DFT results

compound	system	method	remark	adsorption energy E_ads (negative = bound) [eV]
B-precovered Mo(110) (23.2 B per nm²) with adsorbed MoOCl4	lateral cell area: 1.12 nm²	RPBE//rev-vdW-DF2	the same calculation in rev-vdW-DF2 missed its lab check on clean surfaces; an adsorbed state may be short-lived	-0.68